{"compound": "c-silicon", "system": "Fe(i)–Au(Si), charge +1, spin 1, about Cs symmetry, nucleus: Au with 4 Si at 2.33 to 2.49 Å and 1 Fe at 2.59 Å, part of the defect, 2.59 Å from the atom with the most spin", "method": "HSE", "remark": "transition-metal guests' couplings missed their lab check; may be spin-contaminated; the orbital term is left out, and may be large", "¹⁹⁷Au isotropic hyperfine coupling constant [MHz]": 25.9, "¹⁹⁷Au hyperfine anisotropy parameter (A∥ − a_iso)/2 [MHz]": -5.39}
{"compound": "4H-silicon carbide", "system": "Au(Si) center, 4H polytype, charge 0, spin 3/2, on the hexagonal site of Si, about C3v symmetry, nucleus: Au with 4 C at 2.12 to 2.13 Å, part of the defect and with the most spin", "method": "HSE", "remark": "transition-metal guests' couplings missed their lab check; the orbital term is left out, and may be large", "¹⁹⁷Au isotropic hyperfine coupling constant [MHz]": -76.0, "¹⁹⁷Au hyperfine anisotropy parameter (A∥ − a_iso)/2 [MHz]": -0.13}